Formula	Space group	Functional	Cell parameter a [Å]	Lattice constant c [Å]	Mass density [g/cm^3]	Mean nearest-neighbour distance [Å]	Closest atom–atom distance [Å]
BeTl2GeTe4	I-42m	HSE06	8.543	6.661	6.838	2.718	2.497